Simulation summary

## orthorhombic VPd₁₁ (010) surface (space group Cmmm), t_film = 17.4 Å
HSEsol results
density of states within about 0.2 eV of the Fermi level: 0.742 states/eV per atom

## tetragonal RhPt₂Al₃ (110) surface (space group P4/mmm), t_film = 8.2 Å
HSE06 results
density of states within about 0.2 eV of the Fermi level: 0.274 states/eV per atom

## KMgSbBr4Cl2 (space group C2)
r²SCAN results
shear modulus (Hill average): 6.14 GPa
Young's modulus (Hill average): 16.29 GPa
energy of mixing from KMgSbCl6 and KMgSbBr6 in the P312 structure: -0.350 meV/atom
Poisson's ratio (Hill average): 0.328
longitudinal speed of sound in a polycrystal: 2.726 km/s
transverse speed of sound in a polycrystal: 1.381 km/s

## rhombohedral KIrSe₂ (space group R3̄m)
r²SCAN results
volume: 22.9 Å³/atom

## tetragonal LaSb (110) surface (space group P4/mmm), t_film = 11.7 Å
optB86b-vdW results
remark: doubtful
density of states within about 0.2 eV of the Fermi level: 0.530 states/eV per atom

## trigonal Cu₂Al (101̄0) surface (space group P3̄m1), t_film = 3.6 Å
EAM (force field) results
surface energy: 1.40 J/m2

## trigonal Cs₃H₂Br (space group P3̄m1), neutral Cs vacancy (next to 6 H), supercell size: 24 atoms, reference: pure elements
PBEsol results
formation energy: 2.85 eV

## rhombohedral KNa₂Au₃As₂ (space group R3̄m), neutral As vacancy, supercell size: 32 atoms, reference: pure elements
PBEsol results
formation energy: 1.74 eV

## monoclinic HfTa₆Mo₂ (space group C2/m)
PET-OMAD-S (machine-learned potential) results
remark: without LO-TO splitting
highest zone-center phonon: 202 cm-1

## monoclinic ordered NbWS₂.₅Se₁.₅ (space group Pm), As substituting for S (site 2 of 5), 1-in-10 replacement
r2SCAN+D3(BJ) results
density of states within about 0.4 eV of the Fermi level: 0.483 states/eV per atom

## rhombohedral Y₈GeP₃Se₄ (space group R3̄m), S substituting for P, 1-in-6 replacement
r²SCAN results
substitution energy: -0.62 eV

## monoclinic ordered In₀.₇₅Ga₀.₁₂₅Al₀.₁₂₅N (space group Pm), neutral N vacancy (site 6 of 8), 32 atoms/cell
PBEsol results
computed widest gap near the Fermi level: 0.816 eV
computed gap between filled and empty levels: 0.000 eV

## rhombohedral CoPtNiSi₃ (space group R3m)
r2SCAN+rVV10 results
volume: 13.4 Å³/atom

## Mg5Rh6Bi, (010) film, about 13 Å thick ({110} on the underlying cubic axes), with Zn for the outermost Mg
HSEsol results
work function: 4.72 eV

## tetragonal CsO₂ (001) surface, t_film = 10.7 Å
PBEsol results
work function: 4.16 eV

## tetragonal VGeO₄ (space group I4̄)
HISS results
computed gap between filled and empty levels: 4.074 eV
largest spin moment on one atom: 0.812 μB

## tetragonal ordered Cs₁.₅K₀.₅S (space group P4̄m2), neutral Cs vacancy (site 1 of 3), supercell size: 24 atoms, reference: pure elements
r2SCAN+rVV10 results
formation energy: 2.89 eV

## InGaO₃ II, Te substituting for Ga, 12.5% Te substitution
DD-RSH-CAM results
remark: doubtful: the k-mesh, or the interpolation on it, may be too coarse
computed widest gap near the Fermi level: 2.493 eV
net spin moment of the cell: 0.500 μB
largest spin moment on one atom: 0.216 μB
lab value: undoped InGaO3 (β-Ga2O3 type, C2/m): band gap 3.3 eV (approximate)

## monoclinic ordered Hf₀.₅Zr₀.₅Cl₂Br₂ (space group P2)
BEEF-vdW results
formation energy: -1.80 eV/atom

## TiPdP (space group Pnma), (001) surface, 7.3 Å film
PBEsol results
density of states within about 0.2 eV of the Fermi level: 0.980 states/eV per atom

## W2Mo3S6Se4 (space group Cm), sheet, 2 layers
rVV10 results
electron affinity: 4.20 eV

## La6Al2O (space group Fm-3m), neutral La-on-Al antisite, 36-atom cell
r²SCAN results
density of states within about 0.4 eV of the Fermi level: 1.089 states/eV per atom

## rhombohedral AuBi₂Sb (space group R3̄m)
r²SCAN results
lattice constant a: 4.335 Å
lattice constant c: 21.01 Å

## monoclinic ordered InSe₀.₁₂₅S₀.₈₇₅ (space group Pm), O substituting for S (site 4 of 7), 1-in-14 replacement
r²SCAN results
computed widest gap near the Fermi level: 1.506 eV
computed gap between filled and empty levels: 1.506 eV